Simulation summary

According to r²SCAN, AlInMg<sub>5</sub> in P4/mmm has a volume-normalized absorption cross section of a small nanosphere in water (400–700 nm) of 7.8 μm²/μm³ and a volume-normalized absorption cross section of a small nanosphere in water (700–1350 nm) of 2.8 μm²/μm³.